DFT results

Formula  Space group  System  Method  Remark  Substitution energy [eV]
rhombohedral B13C2  -  substitutional bromine impurity at the boron site (BrB) (next to 2 C), 1 in 26  PET-OMAD-S (machine-learned potential)  -  4.52
Ti2SiMoC4  P3m1  substitutional antimony impurity at the silicon site (SbSi) (site 1 of 2), 1 in 6  r²SCAN+rVV10  doubtful: it includes the strain energy of another functional's geometry  2.06
In3Sc3YN7  Cm  substitutional tin impurity at the indium site (SnIn) (site 2 of 3), 1 in 9  MACE-MPA-0+D3(BJ) (machine-learned potential)  -  0.56
Pd3RhHf4  Pm  substitutional nickel impurity at the palladium site (NiPd) (site 2 of 3), 1 in 12  GGA-PBEsol  -  0.48